Calculated properties

Q: What does HSE06 hybrid DFT give for a (10-10)-oriented slab of RhAgRb2Cl6 (about 12 Å thick (on the ordered crystal's own axes), with Na for the outermost Rb)?
A: The calculated smallest direct gap is 2.968 eV.

Q: What does HSE06 hybrid DFT give for monoclinic Sn5SrTe6 (space group C2/m)?
A: The calculated smallest direct gap is 0.760 eV and the orientationally averaged effective hole mass (harmonic average) is 0.118 m_0.

Task: estimate the HSE06+D3 result for monoclinic ordered Zr0.5Ti0.5I2 (space group Cm).
Answer: calculated smallest direct gap 0.507 eV

Task: estimate the HLE16 result for the (001) facet of tetragonal NbTl2CsTe4 (space group I-42m) (9.0 Å film).
Answer: calculated smallest direct gap 1.736 eV

Task: estimate the sX-LDA result for the (001) surface of KICl2 (space group C2/c) (8.7 Å film).
Answer: calculated smallest direct gap 3.352 eV

Q: What does HSE06 hybrid DFT give for the (001) facet of monoclinic lanthanum orthoantimonate (space group C2/c) (8.2 Å film)?
A: The calculated smallest direct gap is 3.813 eV.

Task: estimate the HSE06 hybrid DFT result for tetragonal Ga2GeSe (space group I-42d).
Answer: calculated smallest direct gap 1.097 eV

Task: estimate the WC result for the (100) facet of tetragonal AgLiSO4 (space group I-4) (10.1 Å film).
Answer: calculated smallest direct gap 2.858 eV

Task: estimate the N12-SX result for Sr2HfTe4 (space group Pbam).
Answer: calculated smallest direct gap 1.037 eV

Task: estimate the HISS result for the (010) facet of monoclinic Hf2N2O (space group P2_1/m) (3.4 Å film).
Answer: calculated smallest direct gap 3.886 eV

Task: estimate the r2SCAN meta-GGA result for the (100) facet of tetragonal Cu2CaGeS4 (space group I-42m) (14.5 Å film).
Answer: calculated smallest direct gap 1.519 eV

Q: What does r2SCAN meta-GGA give for the (11-20) facet of rhombohedral B2NP (space group R3m) (5.8 Å film)?
A: The calculated smallest direct gap is 1.218 eV.

Task: estimate the r2SCAN meta-GGA result for the (100) facet of orthorhombic Mg2BaO3 (space group Immm) (7.1 Å film).
Answer: calculated smallest direct gap 3.320 eV

Task: estimate the mBEEF result for a sheet of Hf2SnSe6 (space group C2/m) (2 layers).
Answer: calculated smallest direct gap 1.327 eV

Task: estimate the HSE06 hybrid DFT result for rhombohedral SnMgP (space group R-3m) (remark: doubtful).
Answer: calculated smallest direct gap 0.217 eV

Q: What does DFT-LDA give for the (110) facet of cubic calcium nitride hydride (space group Fd-3m) (8.8 Å film)?
A: The calculated smallest direct gap is 0.944 eV.